First-principles data

Si(110), with one H on each top Si atom, etch step (*Si)(*SiH)2SiH + H2O(g) + NH3(g) → (*Si)(*SiH)2Si(OH) + H2(g) + NH3(g) (H2O replacing H, with NH3 as the proton's relay), 1.25 nm² cell
functional: r²SCAN+rVV10
Si-O distance at the transition state (a bond that the reaction forms): 1.75 Å
N-H distance at the transition state (a bond that the reaction forms): 1.04 Å
H-H distance at the transition state (a bond that the reaction forms): 1.29 Å
scissile O–H bond length in the transition structure: 1.81 Å
scissile N–H bond length in the transition structure: 1.11 Å
scissile Si–H bond length in the transition structure: 1.62 Å

amorphous Si$_{2}$N$_{2}$O terminated with 1.7 NH$_{2}$, 3.4 OH and 3.4 NH groups per nm², etch step (*N)(*O)2Si(OH) + H2O(g) → (*O)2Si(OH)2 + *NH (H2O breaking the Si-N back bond), at the silicon atom originally bound to oxygen at 1.62, 1.63 and 1.63 Å and to nitrogen at 1.71 Å, with the 1.71 Å bond being cleaved, 1.18 nm² slab model
functional: r²SCAN+rVV10
remark: one patch of a glass that a learned potential made; one site of one small amorphous model; the surface is metastable, as it has a lower form
Si-O distance at the transition state (a bond that the reaction forms): 2.13 Å
N-H distance at the transition state (a bond that the reaction forms): 1.24 Å
scissile O–H bond length in the transition structure: 1.27 Å
scissile Si–N bond length in the transition structure: 1.83 Å
lower bound for the imaginary wavenumber at the transition state: 1031 cm^-1